Computed values

ScNbSe2Te2 in P-6m2
functional: SCAN
computed band gap: 0.0 eV

trigonal HfSi5C5Sn in P3m1
functional: PBE
remark: doubtful: it includes the strain energy of another functional's geometry
energy of formation: 0.2 eV per atom

monoclinic FeNiP in Pm, ε_biax = -2% in the (010) plane
functional: PBE
lattice constant a: 5.684 Å
lattice constant b: 3.463 Å
lattice constant c: 5.714 Å
density: 7.423 g/cm³
mean distance to the nearest neighbour: 2.201 Å
shortest distance from Fe to its first shell of neighbours: 2.125 Å

rhombohedral FeMnO3 in R-3
functional: PET-OMat-S (machine-learned potential)
volume: 11 Å³ per atom